DFT results

the gas-phase dissociative electron attachment e⁻ + RuO2I2 → RuOI2 + O⁻ by r2SCAN-D4//ωB97X-D3(BJ) (remark: not checked against measurements; a ground state's spin is unsure) -> thermochemical threshold energy at 0 K 3.05 eV
gas-phase dissociative electron attachment e⁻ + SeH(NEtMe) → SeH⁻ + NEtMe by CCSD(T)//ωB97X-D3(BJ) (remark: not checked against measurements) -> thermochemical threshold energy at 0 K -0.08 eV
gas-phase reaction e + GeF$_{3}$Br → GeF$_{2}$Br + F⁺ + 2e by CCSD(T)//ωB97X-D3(BJ) (remark: not checked against measurements) -> thermochemical threshold energy at 0 K 22.64 eV
dissociative attachment process e + SF$_{3}$Br → F + SF$_{2}$Br⁻ in the gas phase by CCSD(T)//ωB97X-D3(BJ) (remark: not checked against measurements) -> thermochemical threshold energy at 0 K 0.07 eV
the gas-phase dissociative ionization e⁻ + ZnMe(NHMe) → Zn(NHMe) + CH3⁺ + 2 e⁻ by r2SCAN-D4//ωB97X-D3(BJ) (remark: not checked against measurements) -> thermochemical threshold energy at 0 K 13.16 eV
dissociative electron attachment to gas-phase WCl yielding Cl⁻ and W by r2SCAN-D4//ωB97X-D3(BJ) (remark: not checked against measurements; a ground state's spin is unsure) -> thermochemical threshold energy at 0 K 0.67 eV
the gas-phase dissociative ionization e⁻ + OH → O + H⁺ + 2 e⁻ by r2SCAN-D4//ωB97X-D3(BJ) (remark: not checked against measurements) -> thermochemical threshold energy at 0 K 18.04 eV
the gas-phase dissociative ionization e⁻ + MoF2 → MoF⁺ + F + 2 e⁻ by r2SCAN-D4//ωB97X-D3(BJ) (remark: not checked against measurements) -> thermochemical threshold energy at 0 K 13.51 eV
gas-phase dissociative electron attachment e⁻ + SiMe4 → SiMe3⁻ + CH3 by r2SCAN-D4//ωB97X-D3(BJ) (remark: not checked against measurements) -> thermochemical threshold energy at 0 K 2.94 eV
gas-phase ion-pair formation e⁻ + Sn(dmamp) → Sn⁻ + dmamp⁺ (rearranged) + e⁻, dmamp: 1-dimethylamino-2-methyl-2-propoxo by B2GP-PLYP-D3(BJ)//ωB97X-D3(BJ) (remark: not checked against measurements) -> thermochemical threshold energy at 0 K 7.37 eV
gas-phase dissociative electron attachment e⁻ + PhCHO → Ph⁻ + HCO, parent molecule: benzaldehyde by B2GP-PLYP-D3(BJ)//ωB97X-D3(BJ) (remark: not checked against measurements) -> thermochemical threshold energy at 0 K 3.14 eV
the gas-phase dissociative electron attachment e⁻ + GaH2(OiPr) → GaH(OiPr)⁻ + H by PBE0-D3(BJ)//ωB97X-D3(BJ) (remark: not checked against measurements) -> thermochemical threshold energy at 0 K 1.72 eV
the gas-phase dissociative electron attachment e⁻ + CH2NMe2 → CH3N(CH)CH3 + H⁻, parent molecule: dimethylaminomethyl radical by B2GP-PLYP-D3(BJ)//ωB97X-D3(BJ) (remark: not checked against measurements) -> thermochemical threshold energy at 0 K 2.50 eV
the gas-phase dissociative electron attachment e⁻ + MoO2Cl(OtBu) → MoO2Cl + OtBu⁻ by PBE0-D3(BJ)//ωB97X-D3(BJ) (remark: not checked against measurements) -> thermochemical threshold energy at 0 K 2.61 eV
gas-phase dissociative ionization e⁻ + Te(vinyl)Cl → TeCl⁺ + C2H3 + 2 e⁻ by r2SCAN-D4//ωB97X-D3(BJ) (remark: not checked against measurements) -> thermochemical threshold energy at 0 K 11.24 eV
the gas-phase dissociative ionization e⁻ + InBr3(CO) → InBr3 + CO⁺ + 2 e⁻ by ωB97M-V//ωB97X-D3(BJ) (remark: not checked against measurements) -> thermochemical threshold energy at 0 K 14.51 eV